LC-ωPBE-D3(BJ)/SMD//B3LYP-D4 predicts that F⁻ attack on the germanium model cluster GeH2(GeH3)-GeH3 with Ge–Ge bond rupture in aqueous solution (1 M etchant, +3 explicit H2O, direct reaction, no adduct formed) (remark: this method missed its lab check; no saddle was found, so a constrained structure stands in for it) has a free energy ΔG at 25 °C of the first activated complex, in which Ge-F forms as Ge-Ge breaks, taking the separated reactants as zero of 163.0 kJ/mol.

ωB97M-V/SMD//B3LYP-D4 gives the aqueous cleavage of the Si-O bond of Si(OSiH3)F2-OSiH3 (a cluster model of SiO2) by F⁻ (3 further explicit waters, etchant at 1 mol/L, associative path) (remark: this method missed its lab check; in ωB97M-V/SMD it lies below a neighboring minimum, so is no barrier from that side) a Gibbs energy of activation Δ‡G for TS1 measured from the isolated reactants (formation of the Si-F bond, 25 °C) of 14.6 kJ/mol.

PBE0-D3(BJ)/SMD//B3LYP-D4 gives Si-Ge bond breaking by H2O in the water-solvated SiH(GeH3)F-GeH3 cluster model of SiGe (3 additional explicit water molecules, pure water, associative mechanism) (remark: this method missed its lab check; in ωB97M-V/SMD it lies below a neighboring minimum, so is no barrier from that side) a Gibbs free energy of the first transition state (Si-O bond formation and 2 H transfers) relative to the separated reactants at 25 °C of 61.7 kJ/mol and a free energy of the third activated complex (H transfer) relative to the sum of the individual reactant free energies at 25 °C of 58.3 kJ/mol.

ωB97M-V/C-PCM//B3LYP-D4 gives the aqueous cleavage of the Si-O bond of SiF2-O in the ring SiF2O(SiH2O) (a cluster model of strained SiO2) by F⁻ (associative pathway, 3 additional explicit waters, etchant concentration 1 mol/L) (remark: this method missed its lab check; no saddle was found, so a constrained structure stands in for it; in ωB97M-V/SMD it lies below a neighboring minimum, so is no barrier from that side) a Gibbs energy of activation Δ‡G for TS1 measured from the isolated reactants (formation of the Si-F bond, 25 °C) of 37.6 kJ/mol.

ωB97M-V/SMD//B3LYP-D4 gives the reaction Si(SiH3)2F-SiH3 + OH⁻ (Si-Si cleavage, aqueous, Si cluster model) (associative pathway, 3 additional explicit waters, etchant concentration 1 mol/L) (remark: this method missed its lab check; in ωB97M-V/SMD it lies below a neighboring minimum, so is no barrier from that side) a Gibbs free energy of the first transition state (Si-O bond formation and H transfer) relative to the separated reactants at 25 °C of 16.3 kJ/mol.

ωB97M-V/C-PCM//B3LYP-D4 gives the aqueous cleavage of the Sb-O bond of Sb(OH)2-OSb(OH)2 (a cluster model of the native oxide of a III-V compound of Sb) by HF (3 further explicit waters, etchant at 1 mol/L, associative path) (remark: this method missed its lab check; in ωB97M-V/SMD it lies below a neighboring minimum, so is no barrier from that side) a Gibbs free energy of the first transition state (Sb-F bond formation and 2 H transfers) relative to the separated reactants at 25 °C of 25.0 kJ/mol.

LC-ωPBE-D3(BJ)/SMD//B3LYP-D4 predicts that the aqueous cleavage of the Si-Ge bond of SiHF2-GeH3 (a cluster model of SiGe) by OH⁻ (3 further explicit waters, etchant at 1 mol/L, associative path) (remark: this method missed its lab check; no saddle was found, so a constrained structure stands in for it) has a Gibbs free energy of the first transition state (Si-O bond formation and H transfer) relative to the separated reactants at 25 °C of 41.8 kJ/mol.

ωB97M-V/C-PCM//B3LYP-D4 predicts that the wet-etch step in which aqueous F⁻ breaks the Si-C bond of the SiC or SiCO model cluster Si(OH)3-CH2SiH3 (associative pathway, 3 additional explicit waters, etchant concentration 1 mol/L) (remark: this method missed its lab check; in ωB97M-V/SMD it lies below a neighboring minimum, so is no barrier from that side) has a Gibbs energy of activation Δ‡G for TS1 measured from the isolated reactants (formation of the Si-F bond, 25 °C) of 47.4 kJ/mol.

LC-ωPBE-D3(BJ)/SMD//B3LYP-D4 predicts that F⁻-mediated splitting of Ge(GeH3)2(OH)-SiH3 (SiGe model cluster) at its Ge–Si bond under aqueous conditions (1 M etchant, +3 explicit H2O, direct reaction, no adduct formed) (remark: this method missed its lab check; no saddle was found, so a constrained structure stands in for it) has a free energy of TS1 (forming Ge-F, breaking Ge-Si) relative to isolated reactants at 25 °C of 155.7 kJ/mol.

LC-ωPBE-D3(BJ)/SMD//B3LYP-D4 gives the aqueous cleavage of the Si-P bond of SiH2(OH)-PH2 (a cluster model of phosphorus-doped silicon) by HF2⁻ (associative pathway, 3 additional explicit waters, etchant concentration 1 mol/L) (remark: this method missed its lab check; no saddle was found, so a constrained structure stands in for it) a Gibbs energy of activation Δ‡G for TS1 measured from the isolated reactants (formation of the Si-F bond, 25 °C) of 48.0 kJ/mol.

PBE0-D3(BJ)/SMD//B3LYP-D4 gives the reaction of H3PO4 with Ga(OH)2(H2O)–AsH2 (model compound for GaAs) that cleaves the Ga–As linkage in aqueous solution (1 further explicit water, etchant at 1 mol/L, a path on which the metal first binds the new group) (remark: this method missed its lab check; includes the metal's uptake of water; the metal may hold too few waters) a Gibbs energy of activation Δ‡G for TS1 measured from the isolated reactants (formation of the Ga-O bond, 25 °C) of 5.0 kJ/mol, a ΔG for forming the first intermediate, with the bond unbroken and a new non-water ligand on the metal, from the separate reactants at 25 °C of -46.6 kJ/mol, a G_rel of the 2nd TS (2 H transfers, T = 25 °C, zero at isolated reactants) of 9.8 kJ/mol, a relative Gibbs energy ΔG of INT2 (bond uncleaved, incoming non-water group bound to the metal, 25 °C, separated reactants as zero) of -10.2 kJ/mol and a ΔG of the product complex vs. separated reactants (25 °C) of -24.8 kJ/mol.

LC-ωPBE-D3(BJ)/SMD//B3LYP-D4 predicts that F⁻-mediated splitting of Si(OH)3-NHSi(CH3)3 (SiCN model cluster) at its Si–N bond under aqueous conditions (associative pathway, 3 additional explicit waters, etchant concentration 1 mol/L) (remark: this method missed its lab check; in ωB97M-V/SMD it lies below a neighboring minimum, so is no barrier from that side) has a Gibbs energy of activation Δ‡G for TS1 measured from the isolated reactants (formation of the Si-F bond, 25 °C) of 47.7 kJ/mol.

PBE0-D3(BJ)/SMD//B3LYP-D4 gives the aqueous-phase reaction of HF with SiH2(OH)-SiH3 (Si cluster model) that breaks the Si-Si bond (associative pathway, 3 additional explicit waters, etchant concentration 1 mol/L) (remark: this method missed its lab check; in ωB97M-V/SMD it lies below a neighboring minimum, so is no barrier from that side) a Gibbs free energy of the first transition state (Si-F bond formation and 2 H transfers) relative to the separated reactants at 25 °C of 53.9 kJ/mol and a G_rel of the 3rd TS (3 H transfers, T = 25 °C, separated reactants as reference) of 69.6 kJ/mol.

r2SCAN-D4/SMD//B3LYP-D4 predicts that the aqueous cleavage of the Si-O bond of Si(CH3)3-OSi(OH)3 (a cluster model of a silylated oxide or low-k film) by HF (associative pathway, 3 additional explicit waters, etchant concentration 1 mol/L) (remark: this method missed its lab check; in ωB97M-V/SMD it lies below a neighboring minimum, so is no barrier from that side) has a Gibbs free energy of the first transition state (Si-F bond formation and 2 H transfers) relative to the separated reactants at 25 °C of 96.1 kJ/mol and a G_rel of the second TS (Si–O bond rupture with 2 H transfers, 25 °C, isolated reactants = 0) of 96.2 kJ/mol.

ωB97M-V/SMD//B3LYP-D4 gives the aqueous oxidation of the Si-Si bond of SiH2(OH)-SiH2PH2 (a cluster model of phosphorus-doped silicon) by H2O2 (explicit solvation by 3 extra waters, 1 molar etchant, oxidation in more than one elementary step) (remark: this method missed its lab check; in ωB97M-V/SMD it lies below a neighboring minimum, so is no barrier from that side) a Gibbs free energy of the first transition state (Si-O bond formation and H transfer) relative to the separated reactants at 25 °C of 76.2 kJ/mol.

DLPNO-CCSD(T)/CBS//B3LYP-D4 plus ωB97M-V/SMD solvation gives the reaction of F⁻ with the Si(SiH3)3–Cl cluster model of halogen-etched Si that breaks the Si–Cl bond in water (1 further explicit water, etchant at 1 mol/L, associative path) (remark: this method missed its lab check; no saddle was found, so a constrained structure stands in for it; with so few waters the separated reactants lie too high, so the etchant seems too reactive) a Gibbs energy of activation Δ‡G for TS1 measured from the isolated reactants (formation of the Si-F bond, 25 °C) of 29.4 kJ/mol and a G_rel(TS2) at 25 °C (Si–Cl bond rupture, isolated reactants = 0) of -25.0 kJ/mol.

ωB97M-V/SMD//B3LYP-D4 predicts that the aqueous SiH2F-GeH3 + OH⁻ reaction (Si–Ge cleavage, SiGe cluster model) (associative pathway, 3 additional explicit waters, etchant concentration 1 mol/L) (remark: this method missed its lab check; no saddle was found, so a constrained structure stands in for it; in ωB97M-V/SMD it lies below a neighboring minimum, so is no barrier from that side) has a Gibbs free energy of the first transition state (Si-O bond formation and H transfer) relative to the separated reactants at 25 °C of 30.3 kJ/mol.

ωB97M-V/C-PCM//B3LYP-D4 gives Si-F bond cleavage in Si(SiH3)3-F (cluster model of halogen-etched Si) by aqueous OH⁻ (1 further explicit water, etchant at 1 mol/L, associative path) (remark: this method missed its lab check; no saddle was found, so a constrained structure stands in for it; with so few waters the separated reactants lie too high, so the etchant seems too reactive) a Gibbs free energy of the first transition state (Si-O bond formation and H transfer) relative to the separated reactants at 25 °C of 29.2 kJ/mol.

LC-ωPBE-D3(BJ)/SMD//B3LYP-D4 predicts that the aqueous oxidation of the Si-C bond of Si(OSiH3)3-CH3 (a cluster model of a low-k organosilicate) by peracetic acid (explicit solvation by 3 extra waters, 1 molar etchant, oxidation in more than one elementary step) (remark: this method missed its lab check; in ωB97M-V/SMD it lies below a neighboring minimum, so is no barrier from that side) has a Gibbs free energy of the first transition state (Si-O bond formation and 3 H transfers) relative to the separated reactants at 25 °C of 93.1 kJ/mol.

ωB97M-V/SMD//B3LYP-D4 predicts that Si–Si oxidation by HO2⁻(aq) in silicon modeled as the Si(SiH3)F2-SiH3 cluster (explicit solvation by 3 extra waters, 1 molar etchant, oxidation in more than one elementary step) (remark: this method missed its lab check; no saddle was found, so a constrained structure stands in for it) has a Gibbs energy of activation Δ‡G for TS1 measured from the isolated reactants (formation of the Si-O bond, 25 °C) of 18.2 kJ/mol.

ωB97M-V/C-PCM//B3LYP-D4 gives the aqueous cleavage of the Si-O bond of Si(CH3)3-OSi(OH)3 (a cluster model of a silylated oxide or low-k film) by HO2⁻ (keeping its O-O bond) (3 further explicit waters, etchant at 1 mol/L, associative path) (remark: this method missed its lab check; in ωB97M-V/SMD it lies below a neighboring minimum, so is no barrier from that side) a Gibbs energy of activation Δ‡G for TS1 measured from the isolated reactants (formation of the Si-O bond, 25 °C) of 49.6 kJ/mol.

r2SCAN-D4/SMD//B3LYP-D4 gives the aqueous cleavage of the Si-Sb bond of SiH2(OH)-SbH2 (a cluster model of antimony-doped silicon) by HF2⁻ (associative pathway, 3 additional explicit waters, etchant concentration 1 mol/L) (remark: this method missed its lab check; the vibrations don't confirm a saddle) a Gibbs energy of activation Δ‡G for TS1 measured from the isolated reactants (formation of the Si-F bond, 25 °C) of 46.3 kJ/mol.

ωB97M-V/C-PCM//B3LYP-D4 gives the aqueous cleavage of the Si-O bond of SiH3-OSiH3 (a cluster model of hydrogen silsesquioxane) by HF (3 further explicit waters, etchant at 1 mol/L, associative path) (remark: this method missed its lab check; in ωB97M-V/SMD it lies below a neighboring minimum, so is no barrier from that side) a Gibbs free energy of the first transition state (Si-F bond formation and 2 H transfers) relative to the separated reactants at 25 °C of 58.6 kJ/mol and a G_rel of the 2nd TS (2 H transfers, T = 25 °C, zero at isolated reactants) of 56.4 kJ/mol.

LC-ωPBE-D3(BJ)/SMD//B3LYP-D4 gives the aqueous oxidation of the Si-Si bond of Si(OSiH3)3-SiH3 (a cluster model of silicon under its native oxide) by HO2⁻ (explicit solvation by 3 extra waters, 1 molar etchant, oxidation in more than one elementary step) (remark: this method missed its lab check; no saddle was found, so a constrained structure stands in for it) a Gibbs energy of activation Δ‡G for TS1 measured from the isolated reactants (formation of the Si-O bond, 25 °C) of 39.5 kJ/mol.